First-principles data

Formula; Case; Functional; Remark; Result
SiH4 adsorbed on amorphous Al2O3 with 7.2 OH per nm²; coverage 0.90 per nm², intact; HSE06-D3//r²SCAN+rVV10; "not checked against measurements; one small patch, and a learned potential made the glass; the surface is metastable, as it has a lower form; a bond of the surface opens"; adsorption energy, negative when adsorption is favourable -0.53 eV
Al(CH3)F2 adsorbed on Mo(321); -; r²SCAN+rVV10//rev-vdW-DF2; the same calculation in rev-vdW-DF2 missed its lab check; "surface binding energy of the adsorbate, Eb (negative if bound) -2.83 eV; ΔEf [Al(s), CH₄(g), HF(g), H₂(g) reference] -4.86 eV"
MoO₂Cl₂ on the fully Si–H terminated 4H-SiC(0001) surface; coverage 1.02 per nm², intact; ωB97M-V//r²SCAN+rVV10; not checked against measurements; adsorption energy, negative when adsorption is favourable -0.36 eV
Cl2 adsorbed on Si(100)-(2×1), with one Cl on each dimer atom; coverage 0.85 per nm², intact; RPBE-D3//r²SCAN+rVV10; "not checked against measurements; at best metastable, as a reacted form is lower in r2SCAN+rVV10"; adsorption energy, negative when adsorption is favourable -0.14 eV
PhSH adsorbed on α-cristobalite SiO2(101) with 4.9 single silanols per nm²; coverage 0.61 per nm², intact; HSE06-D3//r²SCAN+rVV10; the same calculation in r2SCAN+rVV10 missed its lab check; adsorption energy, negative when adsorption is favourable -0.82 eV
TiCl₄ adsorbed on hydroxylated m-HfO₂(001), 7.6 bridging OH nm⁻²; coverage 0.95 per nm², intact; RPBE-D3//r²SCAN+rVV10; not checked against measurements; adsorption energy, negative when adsorption is favourable -1.48 eV
(2,4-dimethylpentadienyl)(ethylcyclopentadienyl)ruthenium adsorbed on hydroxylated monoclinic ZrO2(-111), with 4.5 bridging OH per nm²; coverage 0.75 per nm², intact; r²SCAN+rVV10; not checked against measurements; adsorption energy, negative when adsorption is favourable -1.04 eV
HF on CO/Ru(0001) at a precoverage of 3.9 CO/nm²; 1.02 nm² cell; rev-vdW-DF2; this method missed its lab check on clean surfaces; surface binding energy of the adsorbate, Eb (negative if bound) -0.44 eV